{"compound": "Ga8N3P3Sb2", "space_group": "Pm", "system": "neutral N interstitial, 32-atom cell", "method": "r2SCAN", "electronic DOS in a window of about ±0.4 eV centered on the Fermi energy [states/eV per atom]": 0.126}
{"compound": "CaRbF3", "space_group": "#127", "system": "(101) slab, film thickness 14.5 Å", "method": "HSE06", "specific surface energy [J m-2]": 0.62}
{"compound": "Zn2AgSc", "space_group": "#216", "system": "neutral V_Zn (next to 4 Sc and 4 Zn), 32-atom supercell", "method": "HSE06", "electronic DOS in a window of about ±0.4 eV centered on the Fermi energy [states/eV per atom]": 0.368}
{"compound": "YPd2Ge2", "space_group": "I4/mmm", "system": "(100) surface, 8.4 Å film", "method": "SCAN+rVV10", "WF [eV]": 4.44}
{"compound": "Pt2TaSSe5", "space_group": "#156", "system": "neutral Ta_i, 36-atom supercell", "method": "HSE06+D3(BJ)", "electronic DOS in a window of about ±0.4 eV centered on the Fermi energy [states/eV per atom]": 0.273}
{"compound": "KLiPdCl6", "space_group": "P312", "system": "(11-20) surface, 6.3 Å film", "method": "PET-OMat-S (machine-learned potential)", "remark": "doubtful", "specific surface energy [J m-2]": 0.13}
{"compound": "Ga3In3P2As4", "space_group": "#156", "system": "neutral V_In (next to 1 As and 3 P), 48-atom supercell", "method": "LDA", "highest spin moment of any atom [Bohr magnetons]": 0.185}
{"compound": "chalcopyrite InAgSe2", "space_group": "#122", "system": "W_In, on 1 of 8 sublattice sites", "method": "LC-ωPBE", "calculated energy gap between occupied and unoccupied states [eV]": 4.868}
{"compound": "AlGa2Pd4Ca", "space_group": "#166", "system": "neutral Al_Ga, 32 atoms per supercell, pure elements as reference", "method": "r²SCAN-L", "remark": "doubtful: it includes the strain energy of another functional's geometry", "E_f [eV]": -0.49}
{"compound": "Y4P3Bi", "space_group": "Pm-3m", "method": "PBEsol", "formation energy from the elements [eV per atom]": -1.39}
{"compound": "FeCaSbO5", "space_group": "#15", "system": "neutral V_Fe, 32-atom supercell", "method": "HSE06", "calculated energy gap between occupied and unoccupied states [eV]": 1.276, "net magnetic moment of the simulation cell (spin only) [Bohr magnetons]": 6, "highest spin moment of any atom [Bohr magnetons]": 3.955}
{"compound": "Y2AuCuSi2", "space_group": "P-6m2", "system": "neutral Au vacancy, 24-atom cell", "method": "PBEsol", "electronic DOS in a window of about ±0.4 eV centered on the Fermi energy [states/eV per atom]": 0.452}
{"compound": "MgSbSe2Br", "space_group": "#12", "method": "PBEsol", "remark": "doubtful", "reciprocal of the direction-averaged inverse hole effective mass [m₀]": 1.202}
{"compound": "Ga2Ru2Sc", "space_group": "#127", "system": "Cd_Ga, on 1 of 12 sublattice sites", "method": "HSE06", "electronic DOS in a window of about ±0.4 eV centered on the Fermi energy [states/eV per atom]": 0.291}
{"compound": "Pt5Fe", "space_group": "#189", "system": "(10-10) slab, film thickness 12.4 Å", "method": "PBEsol+DMFT", "max. long-lived d moment (PM state) [Bohr magnetons]": 2.989, "max. d-shell μ_inst [Bohr magnetons]": 3.114}
{"compound": "Ru3Co3Ge2Si", "space_group": "#189", "method": "r²SCAN+rVV10", "total magnetic moment per atom [Bohr magnetons per atom]": 0.75}